When an S vacancy with added H near the interface of amorphous HfO2 on monolayer MoS2 (1.5 Å into the monolayer MoS2 from interface 1) is calculated with HSE06+D3(BJ) (remark: one site in one model; a nearby site is lower; a lower state of another sort isn't counted; a broken-symmetry spin state; the passivant doesn't stay bonded at the defect; its depth differs with its charge; not checked against measurements), the binding energy of H relative to a free H atom (positive if bound), charge state -1 before and after binding is 3.35 eV. When As on Si's site with added H near the interface of SiO2 on Si0.75Ge0.25(001) strained to Si (3.5 Å into the Si0.75Ge0.25 from interface 1) is calculated with DFT-HSE06 (remark: one site in one model; the passivant doesn't stay bonded at the defect; its depth differs with its charge; not checked against measurements), the binding energy relative to an isolated H atom (positive if bound) with the Fermi level at the valence band maximum of Si$_{0.75}$Ge$_{0.25}$ is 0.78 eV, the binding energy relative to an isolated H atom with the Fermi level at midgap of Si$_{0.75}$Ge$_{0.25}$ (positive = bound) is 1.24 eV and the H binding energy E$_{b}$ (free-atom reference, positive if bound, E$_{F}$ at the Si$_{0.75}$Ge$_{0.25}$ CBM) is 1.70 eV. We ran DFT-HSE06 on a V_O–H pair near the amorphous SiO$_{2}$/β-Ga$_{2}$O$_{3}$($\bar{2}$01) heterointerface (at a depth of 1.0 Å inside the β-Ga$_{2}$O$_{3}$, measured from interface 1) (remark: one site in one model; not checked against measurements) and found that its binding energy of H relative to a free H atom (positive if bound), charge state 0 before and after binding is 1.63 eV. When a gallium dangling bond back-bonded to three N atoms with an H atom added, near the interface of SiO$_{2}$ on the polar faces of Al$_{0.25}$Ga$_{0.75}$N (in Al$_{0.25}$Ga$_{0.75}$N, 0.6 Å from the metal-polar Al$_{0.25}$Ga$_{0.75}$N(0001)/SiO$_{2}$ interface (no. 1)) is calculated with HISS (remark: one site in one model; a lower structure may be missing; a form with H as a separate proton is probably lower; not checked against measurements), the binding energy of H relative to a free H atom (positive if bound), charge state 0 before and after binding is 3.46 eV and the binding energy relative to an isolated H atom (positive if bound) with the Fermi level at the valence band maximum of Al$_{0.25}$Ga$_{0.75}$N is -0.12 eV. We ran DFT-HSE06 on a Si dangling bond (backed by three N) with added H near the interface of Si3N4 on the polar faces of GaN (1.0 Å into the amorphous Si3N4 from interface 2, the N face, (000-1), of GaN against Si3N4) (remark: one site in one model; a lower structure may be missing; not checked against measurements) and found that its H binding energy E$_{b}$ (free-atom reference, positive if bound, E$_{F}$ at the GaN CBM) is 3.95 eV. We ran DFT-HSE06 on N_O accompanied by added H near the interface of an a-SiO$_{2}$ layer on a-InGaZnO$_{4}$ (model #2) (depth in a-SiO$_{2}$ = 1.8 Å, relative to interface 1) (remark: one site in one model; the passivant doesn't stay bonded at the defect; includes a wider rearrangement of the stack; an unsure charge correction; not checked against measurements) and found that its E$_{b}$(H) at E$_{F}$ = E$_{V}$ of a-InGaZnO$_{4}$ (vs. free H atom, E$_{b}$ > 0 means bound) is 6.04 eV. We ran HISS on C on Ga's site with added H near the interface of Al2O3 on GaN(0001) (depth 5.9 Å in the GaN, Ga-polar (0001) face against Al$_{2}$O$_{3}$, interface 1) (remark: one site in one model; the passivant doesn't stay bonded at the defect; not checked against measurements) and found that its binding energy of H relative to a free H atom (positive if bound), charge state +2 before and after binding is 4.50 eV, its binding energy of H relative to a free H atom (positive if bound), charge state +1 before and after binding is 2.66 eV, its binding energy relative to an isolated H atom (positive if bound) with the Fermi level at the valence band maximum of GaN is 4.50 eV and its binding energy relative to an isolated H atom with the Fermi level at midgap of GaN (positive = bound) is 3.23 eV. We ran DFT-HSE06 on P on Si's site with added H near the interface of HfO2 on Si(001) (0.4 Å into the Si from interface 1, the upper (001) face of Si against HfO2) (remark: one site in one model; includes a wider rearrangement of the stack; the passivant doesn't stay bonded at the defect; not checked against measurements) and found that its binding energy of H relative to a free H atom (positive if bound), charge state +1 before and after binding is 0.91 eV and its E$_{b}$ vs. free H atom (E$_{F}$ = E$_{V}$ of Si, positive if bound) is 2.01 eV.